Calculated properties

[mBEEF] Ti2Sn2SSe7 in P1, neutral Sn vacancy (next to 6 Se), 36-atom cell (remark: doubtful: the average over energy may be far from the value at the Fermi level itself, and can even change the other way): density of electronic states g(E) within roughly 0.4 eV on either side of the Fermi level = 0.187 states/eV per atom
[PBEsol] ThSi2-type YSi2 in I41/amd, #141, Rh incorporated on the Si sublattice (Rh_Si), 1/20 substitution: density of electronic states g(E) within roughly 0.4 eV on either side of the Fermi level = 0.412 states/eV per atom
[PBEsol] Pt7CaSr2Si2 in C2/m, #12, neutral Pt vacancy defect (Vac_Pt) (site 2 of 3), 36 atoms per supercell: density of electronic states g(E) within roughly 0.4 eV on either side of the Fermi level = 0.373 states/eV per atom
[AM05] Zn4YSr3 in P4/mmm, #123, neutral Zn vacancy defect (Vac_Zn) (5-fold site), 32 atoms per supercell: density of electronic states g(E) within roughly 0.4 eV on either side of the Fermi level = 0.710 states/eV per atom
[PBEsol] Cu3Co2Hf3 in P31m, #157, Ir incorporated on the Co sublattice (Ir_Co), 1/6 substitution: density of electronic states g(E) within roughly 0.4 eV on either side of the Fermi level = 0.757 states/eV per atom
[r2SCAN+rVV10] Hf6PdCu in C2/m, Cd substituting for Cu, 1 in 4: density of electronic states g(E) within roughly 0.4 eV on either side of the Fermi level = 0.829 states/eV per atom
[r2SCAN] Pd9Y2La in P4/mmm, #123, neutral Pd vacancy defect (Vac_Pd) (site 1 of 4), 24 atoms per supercell: density of electronic states g(E) within roughly 0.4 eV on either side of the Fermi level = 0.344 states/eV per atom
[r2SCAN] Cu8YMg3 in Cm, #8: density of electronic states g(E) within roughly 0.4 eV on either side of the Fermi level = 0.442 states/eV per atom
[HSE06] Pt6HfSc in P4/mmm, #123: density of electronic states g(E) within roughly 0.4 eV on either side of the Fermi level = 0.357 states/eV per atom
[PBEsol] BaCuO2 in P3121, neutral He interstitial, 36-atom cell: density of electronic states g(E) within roughly 0.4 eV on either side of the Fermi level = 0.569 states/eV per atom
[PBEsol] La6PS5 in C2/m, #12: density of electronic states g(E) within roughly 0.4 eV on either side of the Fermi level = 0.475 states/eV per atom
[AM05] La2MgSi2 in P4/mbm, #127, neutral Mg vacancy defect (Vac_Mg), 30 atoms per supercell: density of electronic states g(E) within roughly 0.4 eV on either side of the Fermi level = 0.539 states/eV per atom